HSE03 run on Mg5In intermetallic in Amm2, (100)-oriented surface, 6.5 Å thick film (remark: doubtful: it includes the strain energy of another functional's geometry) finished: surface energy = 0.7 J/m²
DFT-PBEsol run on tantalum vanadium chromium carbide TaVCrC2 in R3m, (11-20)-oriented surface, 5.9 Å thick film finished: surface energy = 3.4 J/m²
WC run on LuAu3 intermetallic in Pmmn, (100)-oriented surface, 7.4 Å thick film (remark: doubtful: it includes the strain energy of another functional's geometry) finished: surface energy = 1.4 J/m²
r²SCAN+D3(BJ) run on Ba2Ca7 intermetallic in P-31m, (10-11)-oriented surface, 10.1 Å thick film (remark: doubtful: it includes the strain energy of another functional's geometry) finished: surface energy = 0.5 J/m²
HISS run on VMoMnFeAl in R3m, (11-20)-oriented surface, 6.1 Å thick film (remark: doubtful: it includes the strain energy of another functional's geometry) finished: surface energy = 3.1 J/m²
DFT-r2SCAN run on magnesium cadmium zinc selenide Mg2CdZnSe4 in Cm, (010)-oriented surface, 10.4 Å thick film finished: surface energy = 0.4 J/m²
vdW-DF3-opt1 run on Ru2PtNiAl4 intermetallic in P4/mmm, (110)-oriented surface, 8.5 Å thick film (remark: doubtful: it includes the strain energy of another functional's geometry) finished: surface energy = 2.1 J/m²
DFT-r2SCAN run on Ba4AsP in P4/mmm, (101) surface, 17.6 Å film finished: surface energy = 0.4 J/m²